Calculated properties

monoclinic Hf$_3$SnO$_8$ in P2, #3
functional: r2SCAN
density: 8.90 g/cm³
energy above competing phases: 34 meV/atom
cohesive energy: 7.04 eV/atom